DFT results

Crystal & Space group & System & Functional & Remark & Result \\
\hline
surface step CH₂CHCCH₂O* + O* → CHCHCCH₂O* + OH* on the (101̄5) face of ruthenium & - & - & harmonic transition-state theory on r2SCAN+rVV10//rev-vdW-DF2 & the same calculation in rev-vdW-DF2 missed its lab check on barriers & log10 of the forward rate coefficient in s⁻¹ per surface site at 200 °C, for unit coverages of the reactants -1.6; log10 of the forward rate coefficient in s⁻¹ per surface site at 300 °C, for unit coverages of the reactants 0.9; log10 of the forward rate coefficient in s⁻¹ per surface site at 400 °C, for unit coverages of the reactants 2.7; log10 of the reverse rate constant in s⁻¹ at 300 °C, per site at unit coverages 0.6 \\
Si–N scission of a water-solvated silicon nitride cluster (SiF₃-NH₂) by HF in combination with the H₃O⁺ cation & - & 3 additional explicit water molecules, 1 M preassociated etchant, associative pathway & PBE0-D3(BJ)/SMD//B3LYP-D4 & this method missed its lab check; the change with temperature is unreliable; ωB97M-V's Si-N barriers are far below those from measured etch rates & log10 k (Eyring, per bond, k in s⁻¹, 80 °C, 1 M preassociated etchant) 1.7 \\
wurtzite AlN co-doped with Li (12.5% of cation sites) and Si (25% of cation sites) & - & stress-free, Al₃₀Si₁₂Li₆N₄₈ SQS supercell, one configuration, monodomain & r²SCAN & the same calculation in r2SCAN+rVV10 missed its lab check & piezoelectric strain constant d33 5.0 pm/V; piezoelectric strain constant d31 -2.0 pm/V; piezoelectric strain constant d15 -2.1 pm/V; thin-film piezoelectric coefficient d33,f along c, substrate-clamped 3.99 pm/V \\
amorphous In-Zn-O with In:Zn = 1:2 & - & O atom (bonded to 1 In and 3 Zn at 1.90 to 2.15 Å), undefected host, quenched structure no. 1 & LAK on r2SCAN geometries & such values missed their lab check; a learned potential made the glass & ¹⁷O NMR quadrupolar coupling parameter C_Q -2.57 MHz \\
gas-phase abstraction Cu(acac)2 + H → Cu(CH3C(O)CHC(CH2)O)(acac) + H2 & - & acac: acetylacetonate & ωB97X-D3(BJ) & - & ΔS_rxn at 298 K and 1 bar 27.7 J/(mol K); change in zero-point energy on reaction -8.4 kJ/mol \\
formation of SiBr₃ and SiH₃Br from SiBr₄ and SiH₃ via gas-phase abstraction & - & - & PBE0-D3(BJ)//ωB97X-D3(BJ) & the same calculation in ωB97M-V missed its lab check on activation energies & enthalpy of activation at 298 K (doublet pathway, from separated reactants) 15.4 kJ/mol \\
wurtzite AlN co-doped with Ga (16.7% of cation sites) and Lu (16.7% of cation sites) & - & stress-free, Al₃₂Ga₈Lu₈N₄₈ SQS supercell, one configuration, monodomain & r2SCAN+rVV10 & this method missed its lab check & piezoelectric strain constant d33 8.6 pm/V; piezoelectric strain constant d31 -3.5 pm/V; piezoelectric strain constant d15 -3.3 pm/V; thin-film piezoelectric coefficient d33,f along c, substrate-clamped 5.72 pm/V \\
amorphous In-Ga oxide (In:Ga = 1:1) & - & O atom (bonded to 2 In and 1 Ga; 3.20 Å from the defect) (the lower in coupling of 2 such) at an O vacancy (charge 0; the missing O was bonded to 2 In and 1 Ga; nearest metals In at 1.6 Å, In at 1.8 Å, Ga at 2.2 Å, Ga at 3.6 Å and Ga at 3.7 Å) & HSE06 on r2SCAN geometries & such values missed their lab check; a learned potential made the glass & ¹⁷O NMR quadrupolar coupling parameter C_Q 5.07 MHz \\
m-HfO₂ (100) slab in vacuum (P21/c, 6 cation layers) & - & zero adsorbate coverage & r2SCAN+rVV10 & not checked against measurements; the k-mesh can miss a band edge & energy from the valence band maximum to the vacuum level (average of both surfaces) 7.56 eV; mean electron affinity of the two faces 3.37 eV; calculated band gap (counting any surface states) 4.19 eV \\
gas-phase dissociation InMe3(py)⁻ → InMe2(py)⁻ (as loosely held pieces) + CH3 & - & py: pyridine & ωB97M-V//ωB97X-D3(BJ) & not checked against measurements & energy of dissociation at 0 K 2.47 eV \\
InGaZnO4 & P2/m & Al on Ga's site next to Al on Zn's site, Ga and Zn ordered in rows, charge +1, atom: O with 2 Al at 1.80 to 1.83 Å and 1 Zn at 2.03 Å, 1.8 Å from the defect & PBEsol ΔSCF on r2SCAN geometries & such values missed their lab check & O 1s BE shift referenced to the same crystallographic site in the pristine host 0.57 eV; O 1s BE shift referenced to the mean over O sites in the pristine host 0.66 eV \\
an isolated pair of neutral Sc and Zn atoms & - & lowest electronic state found, positive if the Zn end is positive & scalar-relativistic r2SCAN & - & net electric dipole at a pair distance of 1.8 Å -1.20 D; net electric dipole at a pair distance of 2 Å -1.15 D; net electric dipole at a pair distance of 2.2 Å -1.25 D; net electric dipole at a pair distance of 2.4 Å -1.41 D; net electric dipole at a pair distance of 2.6 Å -1.54 D \\
amorphous oxide with a metal composition of In:Ga:Zn = 2:1:1 & - & O atom (bonded to 1 In, 1 Ga and 1 Zn; 3.99 Å from the defect) at interstitial H (charge +1; as a hydroxyl; nearest metals In at 2.6 Å, Ga at 2.6 Å, In at 2.6 Å, Ga at 2.6 Å and In at 2.9 Å) & r²SCAN & not checked against measurements; a learned potential made the glass; includes a lasting rearrangement of the glass; without the cell's charged background, about 0.2 eV higher per unit of positive charge; with the core hole its sign may differ & O 1s XPS binding energy shift (initial-state approximation) referenced to the mean of all O sites in the defect-free film -0.92 eV; O 1s binding energy shift in the initial-state approximation, relative to the same atom without the defect -0.08 eV \\
amorphous Si₃N₄ surface with 4.3 NH₂ nm⁻² and 4.3 NH nm⁻² & - & reaction N-H* + SiH3(NiPr2) → N-SiH3* + HNiPr2 (SiH3(NiPr2) = (diisopropylamino)silane), 1.16 nm² periodic slab model & ωB97M-V//r2SCAN+rVV10 & not checked against measurements; its edge-sharing tetrahedra may be unusually reactive; one patch of a glass that a learned potential made; the slab has a lower form & reaction energy before product desorption, relative to the separated reactants -0.99 eV; energy of the separated products relative to the separated reactants -0.51 eV; E_des of the gaseous product 0.48 eV \\
protonolysis reaction Ga(C₂H₅)₃(g) + HI(g) → Ga(C₂H₅)₂I(g) + C₂H₆(g) & - & - & PBE0-D3(BJ)//ωB97X-D3(BJ) & - & heat of reaction ΔH at 298 K -173.9 kJ/mol \\
LiNbO3-type lithium tantalate & - & interstitial B atom (Bᵢ) & DD-RSH-CAM & a lower state may be missing; a further charge may be stable; this method missed its lab check & maximum stable charge state 3 e; lower limit of the stable charge states -1 e \\
Se on W's site in free-standing monolayer WSe2 (2H) under 2% biaxial tension & - & - & r2SCAN+rVV10 & not checked against measurements & formation energy when neutral (from solid Se and bcc W) 4.37 eV; neutral defect formation energy (W-rich) 5.16 eV; neutral defect formation energy (Se-rich) 2.78 eV \\
gas-phase dissociation ZrCl(OMe) → ZrCl + OCH3 & - & - & B2GP-PLYP-D3(BJ)//ωB97X-D3(BJ) & not checked against measurements; a ground state's spin is unsure & dissociation energy at 0 K 5.39 eV \\
aqueous conversion of [Sn(C5H7O2)(H2O)2]⁺ (distorted seesaw, singlet, ligand bound by 2 carbonyl O) to [Sn(C5H7O2)(H2O)]⁺ (trigonal pyramidal, singlet, ligand bound by 2 carbonyl O) & - & balanced by liquid water; ligand, in any protonation state: acetylacetonate & ωB97M-V/SMD//B3LYP-D4 with no outer waters & not checked against measurements & Gibbs energy change under standard-state conditions at 25 °C 4.5 kJ/mol \\
Si–Ge bond cleavage in Si(OH)₃-GeH₃ (a cluster model of SiGe) by HF in aqueous solution & - & associative attack at 1 molar etchant, with 3 more water molecules included explicitly & LC-ωPBE-D3(BJ)/SMD//B3LYP-D4 & this method missed its lab check; ωB97M-V's barriers for Ge and SiGe are far above those from measured etch rates & activation free energy at 25 °C (largest rise from the reactants or any earlier minimum) 73.0 kJ/mol; log10 of the Eyring rate constant per bond (s⁻¹) at 25 °C and 1 M etchant 0.0 \\
gaseous diisopropyltellurium (Te(iPr)2) & - & Te atom (bonded to 2 C), isolated molecule & RPBE ΔSCF on r2SCAN+rVV10 geometries & its lab check passed, but lacked some of these elements & core-level Te 3d5/2 binding-energy shift (relative to Te bonded to 2 C in gaseous TeEt2) -0.32 eV \\
B-doped Si₃Ge (P-4m2, 1.5×10²¹ cm⁻³, 12.5% of Ge sites substituted) & - & long-range-ordered alloy, regularly spaced neutral dopants, constrained to the pristine r2SCAN cell, no SO coupling & r²SCAN & not checked against measurements & change in energy on doping of the lowest level arising from the conduction band edge splitting 0.124 eV; spectral weight carried by the lowest level arising from the conduction-band-edge splitting 83 %; change in energy on doping of the second-lowest level arising from the conduction band edge splitting 0.426 eV; spectral weight (split conduction band edge, 2nd-lowest level) 16 % \\
amorphous In-Zn-O with In:Zn = 2:1 & - & O atom (neighbours Zn at 1.91 Å (which has 4 O), In at 2.10 Å (6 O), In at 2.10 Å (5 O); 7.5 Å from the defect) at an O vacancy holding two H (charge +1; as two H on metals; the missing O was bonded to 2 In and 2 Zn; nearest metals Zn at 2.1 Å, In at 2.3 Å, In at 2.5 Å, In at 3.0 Å and Zn at 3.3 Å) & HSE06 on r2SCAN geometries & a learned potential made the glass; the structure isn't a minimum in HSE06; this form is never the stable one in HSE06 & ¹⁷O isotropic hyperfine coupling constant -3.3 MHz; principal ¹⁷O HFCC (smallest in magnitude) 3.9 MHz; intermediate-magnitude principal component of the oxygen-17 hyperfine interaction 4.3 MHz; principal ¹⁷O hyperfine coupling constant of largest magnitude -18.2 MHz \\
gas-phase EI fragmentation pathway HfO(OH) + e⁻ → Hf(OH) + O⁺ + 2e⁻ & - & - & CCSD(T)//ωB97X-D3(BJ) & not checked against measurements & thermodynamic threshold (T = 0 K) 20.80 eV \\
gaseous CuI2 & - & name: copper diiodide & binary-encounter-Bethe (BEB) theory on Hartree-Fock orbitals with an ωB97M-V threshold & not checked against measurements; its ionization threshold is unsure; Hartree-Fock's electronic state may differ from DFT's & 70 eV total electron ionisation (EI) cross-section 12.4 Å²; 100 eV total electron ionisation (EI) cross-section 11.8 Å²; 200 eV total electron ionisation (EI) cross-section 9.34 Å²; 500 eV total electron ionisation (EI) cross-section 5.69 Å²; 1000 eV total electron ionisation (EI) cross-section 3.55 Å² \\
B-doped Ti(0001) (one substitutional B in the topmost layer) & - & - & rev-vdW-DF2 & this method missed its lab check on pure metals; magnetic, but relaxed without spin & formation energy of substitutional B at the Ti site relative to BH₃(g) − 3/2 H₂(g) and Ti(s) -1.13 eV; segregation energy E_seg with respect to the same type of site at a depth of 4.5 Å (negative if this site is favoured) -0.39 eV \\
strontium-doped Hf₀.₅Zr₀.₅O₂ in the polar Pca2_1 phase, Sr on 3.12% of cation sites with compensating V_O on 1.56% of O sites & - & Zr₁₆Hf₁₅SrO₆₃ SQS (one configuration), (001) film, in-plane strain -3% biaxial, single domain, long axis labelled 1, polarization axis labelled 3 with its sense taken from the fluorite parent & r²SCAN & not checked against measurements; functionals disagree widely & d33,f along the film normal -1.07 pm/V \\
NaCl-type MgO & - & coherently strained (111) film, biaxial ε_∥ = +2%, R3̄m symmetry, referred to pseudocubic axes with c ≥ b ≥ a & LDA & not checked against measurements & a-axis length 4.207 Å; lattice constant b 4.207 Å; c 4.207 Å; cell volume divided by the number of formula units 18.60 Å^3; greatest deviation of any interaxial angle from 90° 1.0 ° \\
yttrium aluminum garnet (YAG) & - & Ta substitutional on Al (TaAl), lattice site of multiplicity 16 and Wyckoff letter a, bonded to 6 O, bond lengths averaging 1.92 Å & DD-RSH-CAM & - & spectral width of the emission at T = 300 K (h⁺ capture, initial q = +1) 0.81 eV \\
amorphous SiO2 with 4.1 OH per nm² & - & reaction OH* + ethanedithiol → C2H5S2* + H2O (ethanedithiol = 1,2-ethanedithiol), 1.45 nm² cell, gas at 10 Pa & transition-state theory on HSE06-D3(BJ)//r2SCAN+rVV10 & not checked against measurements; one patch of a glass that a learned potential made; the slab has a lower form & Arrhenius activation energy for product desorption into the gas phase at 250 °C 0.56 eV; log10 of the desorption rate constant of the gaseous product in s⁻¹ at 250 °C 10.7 \\
clean tungsten (110) versus OH-terminated amorphous SiO₂ (4.1 OH/nm²) & - & initial uptake of (cyclopentadienyl)tris(dimethylamido)hafnium after the inhibitor aniline (100 Pa; a layer with a one-molecule gap in each cell wherever it stays), precursor partial pressure 10 Pa & transition-state theory on rev-vdW-DF2//r2SCAN+rVV10 (no better than guessing on published processes) & this method missed its lab check on sticking probabilities; first steps on ideal surfaces, not a film's selectivity; one patch of a glass that a learned potential made; the slab has a lower form; this approach missed its lab check on selectivity; uptake on W(110) may be too high & log10 of the relative uptake rate on W(110) versus SiO₂ at 150 °C 0.0; log10 of the relative uptake rate on W(110) versus SiO₂ at 250 °C 0.0; log10 of the relative uptake rate on W(110) versus SiO₂ at 350 °C -0.4 \\
petříčekite (copper diselenide) & - & r2SCAN-optimized geometry with lattice parameters c < a < b & GGA-PBEsol & - & ⟨v_F⟩ 6.08 ×10⁵ m/s \\